Calculated properties

| crystal | space group | case | method | remark | result |
|---|---|---|---|---|---|
| orthorhombic CdPb$_2$ZnO$_4$ | Imm2 | P = 7.5 GPa | r²SCAN | - | longest Pb–neighbour distance in the first coordination sphere 2.310 Å; (V − V$_0$)/V$_0$ -19.92 % |
| Pb2SnS3 | Pmmn | +0.5% biaxial strain in the (001) plane | HSE06 | - | longest Pb–neighbour distance in the first coordination sphere 3.344 Å; ε$_{zz}$ (z normal to the (001) plane) -0.073 % |
| orthorhombic PbO | - | -0.8% uniaxial strain parallel to [001] | HSE06+D3 | - | longest Pb–neighbour distance in the first coordination sphere 2.449 Å; mean transverse strain ε$_{trans}$ 0.332 % |
| orthorhombic PbTi$_2$SnO$_6$ | Amm2 | -1% uniaxial strain parallel to [100] | HSE06 | - | longest Pb–neighbour distance in the first coordination sphere 2.701 Å; mean transverse strain ε$_{trans}$ 0.521 % |
| ZrZnPbAl | Pmmm | -0.8% biaxial strain in the (001) plane | r²SCAN | - | longest Pb–neighbour distance in the first coordination sphere 3.072 Å; ε$_{zz}$ (z normal to the (001) plane) 0.938 % |
| ludlockite PbFe$_4$As$_{10}$O$_{22}$ | - | - | r²SCAN+rVV10 | not the ground state | longest Pb–neighbour distance in the first coordination sphere 2.908 Å |
| K2PbCd2Te4 | C2/m | +2% uniaxial strain along [100] | HSE06 | - | longest Pb–neighbour distance in the first coordination sphere 3.852 Å; mean transverse strain ε$_{trans}$ -0.328 % |
| orthorhombic Nb$_5$Pb | Cmmm | -0.5% isotropic strain within the (010) plane | r²SCAN | - | longest Pb–neighbour distance in the first coordination sphere 3.480 Å; ε$_{zz}$ (z normal to the (010) plane) 0.482 % |